Computed values

* gaseous FeCpMe(CO)2, name: dicarbonyl(cyclopentadienyl)(methyl)iron: G0W0@ωB97X-D3(BJ)//ωB97X-D3(BJ) (remark: not checked against measurements) binding energy of occupied level 7, counted from the highest, with levels of like energy grouped 12.9 eV, binding energy of occupied level 8, counted from the highest, with levels of like energy grouped 13.6 eV, binding energy of occupied level 9, counted from the highest, with levels of like energy grouped 14.1 eV, binding energy of occupied level 10, counted from the highest, with levels of like energy grouped 14.4 eV, binding energy of occupied level 11, counted from the highest, with levels of like energy grouped 14.7 eV, binding energy of occupied level 12, counted from the highest, with levels of like energy grouped 15.5 eV
* gaseous TiHF2, name: difluorohydridotitanium: G0W0@ωB97X-D3(BJ)//ωB97X-D3(BJ) (remark: not checked against measurements) binding energy of occupied level 7, counted from the highest, with levels of like energy grouped 16.2 eV, binding energy of occupied level 8, counted from the highest, with levels of like energy grouped 35.9 eV
* gaseous Ta(O)H(OiPr)2, name: hydridodiisopropoxooxotantalum: G0W0@ωB97X-D3(BJ)//ωB97X-D3(BJ) (remark: not checked against measurements) binding energy of occupied level 7, counted from the highest, with levels of like energy grouped 12.2 eV, binding energy of occupied level 8, counted from the highest, with levels of like energy grouped 13.2 eV, binding energy of occupied level 9, counted from the highest, with levels of like energy grouped 13.4 eV, binding energy of occupied level 10, counted from the highest, with levels of like energy grouped 14.1 eV, binding energy of occupied level 11, counted from the highest, with levels of like energy grouped 14.1 eV, binding energy of occupied level 12, counted from the highest, with levels of like energy grouped 15.2 eV
* gaseous Si(iPr)Cl2, name: dichloro(isopropyl)silicon: G0W0@ωB97X-D3(BJ)//ωB97X-D3(BJ) (remark: not checked against measurements) binding energy of occupied level 7, counted from the highest, with levels of like energy grouped 12.6 eV, binding energy of occupied level 8, counted from the highest, with levels of like energy grouped 12.7 eV, binding energy of occupied level 9, counted from the highest, with levels of like energy grouped 12.9 eV, binding energy of occupied level 10, counted from the highest, with levels of like energy grouped 13.1 eV, binding energy of occupied level 11, counted from the highest, with levels of like energy grouped 14.0 eV, binding energy of occupied level 12, counted from the highest, with levels of like energy grouped 14.1 eV
* gaseous Mo(CO)5(PMe3), name: pentacarbonyl(trimethylphosphine)molybdenum: G0W0@ωB97X-D3(BJ)//ωB97X-D3(BJ) (remark: not checked against measurements) binding energy of occupied level 7, counted from the highest, with levels of like energy grouped 14.3 eV, binding energy of occupied level 8, counted from the highest, with levels of like energy grouped 14.6 eV, binding energy of occupied level 9, counted from the highest, with levels of like energy grouped 15.0 eV, binding energy of occupied level 10, counted from the highest, with levels of like energy grouped 15.1 eV, binding energy of occupied level 11, counted from the highest, with levels of like energy grouped 15.3 eV, binding energy of occupied level 12, counted from the highest, with levels of like energy grouped 15.4 eV
* gaseous Ir(NMe2)3, name: tris(dimethylamido)iridium: G0W0@ωB97X-D3(BJ)//ωB97X-D3(BJ) (remark: not checked against measurements) binding energy of occupied level 7, counted from the highest, with levels of like energy grouped 13.6 eV, binding energy of occupied level 8, counted from the highest, with levels of like energy grouped 14.9 eV, binding energy of occupied level 9, counted from the highest, with levels of like energy grouped 15.2 eV, binding energy of occupied level 10, counted from the highest, with levels of like energy grouped 15.5 eV, binding energy of occupied level 11, counted from the highest, with levels of like energy grouped 15.9 eV, binding energy of occupied level 12, counted from the highest, with levels of like energy grouped 19.9 eV
* gaseous IrI(CO), name: carbonyliodoiridium: G0W0@ωB97X-D3(BJ)//ωB97X-D3(BJ) (remark: not checked against measurements; a ground state's spin is unsure) binding energy of occupied level 7, counted from the highest, with levels of like energy grouped 11.1 eV, binding energy of occupied level 8, counted from the highest, with levels of like energy grouped 11.7 eV, binding energy of occupied level 9, counted from the highest, with levels of like energy grouped 11.9 eV, binding energy of occupied level 10, counted from the highest, with levels of like energy grouped 16.6 eV, binding energy of occupied level 11, counted from the highest, with levels of like energy grouped 17.1 eV, binding energy of occupied level 12, counted from the highest, with levels of like energy grouped 19.7 eV
* gaseous MoO2ClI, name: chloroiododioxomolybdenum: G0W0@ωB97X-D3(BJ)//ωB97X-D3(BJ) (remark: not checked against measurements) binding energy of occupied level 7, counted from the highest, with levels of like energy grouped 14.1 eV, binding energy of occupied level 8, counted from the highest, with levels of like energy grouped 14.7 eV, binding energy of occupied level 9, counted from the highest, with levels of like energy grouped 14.8 eV, binding energy of occupied level 10, counted from the highest, with levels of like energy grouped 15.2 eV, binding energy of occupied level 11, counted from the highest, with levels of like energy grouped 15.5 eV, binding energy of occupied level 12, counted from the highest, with levels of like energy grouped 21.7 eV
* gaseous Zn(O2CH), name: (formato)zinc: G0W0@ωB97X-D3(BJ)//ωB97X-D3(BJ) (remark: not checked against measurements) binding energy of occupied level 7, counted from the highest, with levels of like energy grouped 15.2 eV, binding energy of occupied level 8, counted from the highest, with levels of like energy grouped 15.8 eV, binding energy of occupied level 9, counted from the highest, with levels of like energy grouped 16.7 eV, binding energy of occupied level 10, counted from the highest, with levels of like energy grouped 17.8 eV, binding energy of occupied level 11, counted from the highest, with levels of like energy grouped 17.8 eV, binding energy of occupied level 12, counted from the highest, with levels of like energy grouped 17.9 eV
* gaseous HfCp(OH), name: (cyclopentadienyl)(hydroxo)hafnium: G0W0@ωB97X-D3(BJ)//ωB97X-D3(BJ) (remark: not checked against measurements; spin-contaminated) binding energy of occupied level 7, counted from the highest, with levels of like energy grouped 16.5 eV, binding energy of occupied level 8, counted from the highest, with levels of like energy grouped 17.7 eV, binding energy of occupied level 9, counted from the highest, with levels of like energy grouped 18.1 eV, binding energy of occupied level 10, counted from the highest, with levels of like energy grouped 22.7 eV, binding energy of occupied level 11, counted from the highest, with levels of like energy grouped 27.1 eV, binding energy of occupied level 12, counted from the highest, with levels of like energy grouped 29.6 eV
* gaseous tmeda, name: tetramethylethylenediamine: G0W0@ωB97X-D3(BJ)//ωB97X-D3(BJ) binding energy of occupied level 7, counted from the highest, with levels of like energy grouped 14.0 eV, binding energy of occupied level 8, counted from the highest, with levels of like energy grouped 14.8 eV, binding energy of occupied level 9, counted from the highest, with levels of like energy grouped 15.4 eV, binding energy of occupied level 10, counted from the highest, with levels of like energy grouped 15.9 eV, binding energy of occupied level 11, counted from the highest, with levels of like energy grouped 16.5 eV, binding energy of occupied level 12, counted from the highest, with levels of like energy grouped 18.6 eV
* gaseous Mo(CO)5(CNMe), name: pentacarbonyl(methyl isocyanide)molybdenum: G0W0@ωB97X-D3(BJ)//ωB97X-D3(BJ) (remark: not checked against measurements) binding energy of occupied level 7, counted from the highest, with levels of like energy grouped 14.8 eV, binding energy of occupied level 8, counted from the highest, with levels of like energy grouped 15.0 eV, binding energy of occupied level 9, counted from the highest, with levels of like energy grouped 15.4 eV, binding energy of occupied level 10, counted from the highest, with levels of like energy grouped 15.7 eV, binding energy of occupied level 11, counted from the highest, with levels of like energy grouped 16.9 eV, binding energy of occupied level 12, counted from the highest, with levels of like energy grouped 18.3 eV